Calculated properties

Crystal & System & Theory & Remark & Quadrupole coupling C_Q of ⁷¹Ga [MHz] \\
\hline
a-InGaZnO4 at a low density of 5.53 g/cm³ & Ga atom (bonded to 4 O; 3.49 Å from the defect) at an O vacancy (charge +2; the missing O was bonded to 3 In; nearest metals In at 2.3 Å, In at 2.4 Å, In at 3.0 Å, Ga at 3.5 Å and In at 3.6 Å) & LAK on r2SCAN geometries & such values missed their lab check; a learned potential made the glass; includes a lasting rearrangement of the glass & -15.3 \\